Ruddlesden–Popper (RP) compound Sr4Zr3O10, no external stress
functional: DFT-PBEsol
remark: not checked against measurements; the Ruddlesden-Popper cell can't hold tilts that may lower it
energy relative to 3 perovskite SrZrO3 + 1 rock-salt SrO: 79.1 meV per formula unit